First-principles data

Si dangling bond (backed by two Si and one Ge) with N in place of the Si near the interface of HfO2/SiO2 on Si0.5Ge0.5(001) strained to Si, 0.6 Å inside Si0.5Ge0.5 from interface 1, the top Si0.5Ge0.5 (001) surface capped by SiO2 / HISS (remark: one site in one model; not checked against measurements) / passivation reaction energy (negative if exothermic) exchanging atoms with N2 molecules and Si (Fermi level at mid-gap of Si0.5Ge0.5): 0.03 eV